Calculated properties

Q: What does GGA-PBE give for As2CsF12Tl in P-1, No. 2 (biaxially strained by -1.2% in the (001) plane)?
A: The electron effective mass is 1.05 m_e.